Calculated properties

Q: What does r2SCAN give for an interface-adjacent As vacancy in the Al2O3/In0.5Ga0.5As(001) heterostructure with a cation-terminated In0.5Ga0.5As surface (interface 2: lower cation-terminated In0.5Ga0.5As(001) against Al2O3, depth in In0.5Ga0.5As: 1.9 Å, nearest neighbors of site: 2 Ga + 2 In) (remark: one site in one model; one charge is only metastable; the defect moves or rebonds away from this site; includes a wider rearrangement of the stack; the same calculation in HSE06 missed its lab check)?
A: The Et − Ev (-1/-3), In0.5Ga0.5As is 0.94 eV and the Et − Ev (-2/-3), In0.5Ga0.5As is 0.52 eV.